LaYZnAl (F-43m), La-site Hf, 1/8 substitution
functional: AM05
density of states N(E) averaged over approximately E_F ± 0.4 eV: 0.758 states/eV per atom

Sn2Ge5 (P-1), Si substituting for Ge (site 2 of 5), 1 in 20
functional: hybrid DFT (HSE06)
density of states N(E) averaged over approximately E_F ± 0.4 eV: 0.032 states/eV per atom

Pd5AuCu2 (I4/mmm), Cu-site Cd, 25% Cd-doped
functional: DFT (LDA)
density of states N(E) averaged over approximately E_F ± 0.4 eV: 0.859 states/eV per atom

CdO (Fm-3m)
functional: DFT (LDA)
remark: doubtful: the average over energy may be far from the value at the Fermi level itself, and can even change the other way
density of states N(E) averaged over approximately E_F ± 0.4 eV: 0.280 states/eV per atom